Computed values

## Al atom inserted into amorphous La2Si2O7, charge +3, Fermi level at mid-gap, mean over cells' lowest sites
PBEsol on r2SCAN geometries results
remark: not checked against measurements; a learned potential made the glass
solution energy relative to bulk Al: -2.74 eV
solution energy relative to an isolated Al atom: -6.55 eV